DFT results

Crystal, System, Functional, Remark, Barrier to ferroelectric switching [meV per 10-atom cell]
a CuInP2S6-type monolayer of CuYP2Se6, uniform polarization reversal at fixed lattice, r2SCAN meta-GGA, not checked against measurements, 60.92
CuInP₂S₆-type CuScP₂Se₆ monolayer, coherent polarization reversal at fixed lattice, r2SCAN+rVV10, not checked against measurements, 36.65